Within DFT-r2SCAN, intermetallic LuTaRu$_4$Sn$_2$ in P4/mmm is found to have a G of 116 GPa and a modulus of elasticity of 293 GPa.
Within r2SCAN+U, SrCu3O4 in Pmmm is found to have a compression modulus of 141 GPa.
Mg6Sb3P in Ia-3 was studied in r2SCAN+rVV10, where its mass density equals 3.32 g/cc, its decomposition energy (negative if stable) equals 29 meV per atom and its cohesive energy equals 2.83 eV atom⁻¹.
BaZr2O5 in Cmmm was studied in DFT-r2SCAN, where its compression modulus equals 170 GPa.
ThFeCo4 in P-6m2 was studied in DFT-r2SCAN, where its largest atomic magnetic moment equals 2.78 Bohr magnetons, its net magnetization equals 1.12 T, its absolute DOS spin polarization at E$_F$ equals 79 % and its magnetic energy difference ΔE = E$_{other}$ − E$_{FM}$ (lowest-energy other order) equals 35 meV per magnetic atom.
Within DFT-r2SCAN, Fe4NiRh in P4/mmm is found to have a mass density of 8.72 g/cc, a decomposition energy (negative if stable) of 45 meV per atom, a cohesive energy of 4.89 eV atom⁻¹ and a DOS(E$_F$) of 0.86 per eV per atom.
Within DFT-r2SCAN, intermetallic YCoAl$_4$ in Cmcm is found to have a mass density of 4.16 g/cc, a decomposition energy (negative if stable) of 29 meV per atom, a cohesive energy of 4.36 eV atom⁻¹ and a DOS(E$_F$) of 0.33 per eV per atom.
Within DFT-r2SCAN, Sr$_2$YF$_7$ (strontium yttrium fluoride) in P$\bar{1}$ is found to have a net magnetization of 0.00 μB/atom.
LiTlBr$_4$ (lithium thallium bromide) in P2$_1$/c was studied in DD-r2SCANH with spin-orbit coupling, where its computed bandgap equals 3.49 eV.
monoclinic MoFeO3 in #12 (transition: either) was studied in HSE06 fit to orders, where its Weiss temperature θ from exchange constants fitted to HSE06 spin-configuration energies equals -1563 K.
Ga$_5$C (gallium carbide) in P$\bar{6}$m2 was studied in DFT-r2SCAN, where its formation energy per atom equals 0.33 eV atom⁻¹.
Ru$_2$VO$_5$ (ruthenium vanadium oxide) in Pm was studied in r2SCAN+U, where its mass density equals 6.59 g/cc, its decomposition energy (negative if stable) equals 73 meV per atom and its DOS(E$_F$) equals 0.43 per eV per atom.
Within PBEsol+DMFT at 600 K, paramagnetic, Ba4Sc2Cr4HfV2As2O8 in P4/mmm (double counting: following, bands: pbesol, kelvin: 600) is found to have a PM-state E$_{gap}$ (DMFT) of 0.0 eV, a DMFT mass renormalization of 3.45, a DMFT Sommerfeld coefficient per mole of formula units of 90.4 mJ/(mol K²), a long-time local moment from DMFT of 1.94 Bohr magnetons and an instantaneous local moment from dynamical mean-field theory of 2.77 Bohr magnetons.
YZrIrO$_6$ (yttrium zirconium iridium oxide) in P2$_1$/c was studied in DFT-r2SCAN, where its largest atomic magnetic moment equals 0.67 Bohr magnetons, its net magnetization equals 0.00 T and its magnetic energy difference ΔE = E$_{other}$ − E$_{FM}$ (lowest-energy other order) equals -41 meV per magnetic atom.
Within DFT-r2SCAN, Y3NiHfN5 in Cm is found to have a volume of 12.7 Å^3/atom.
Cu2NiWO5 in P-1 was studied in r2SCAN+U, where its formation energy per atom equals -1.42 eV atom⁻¹.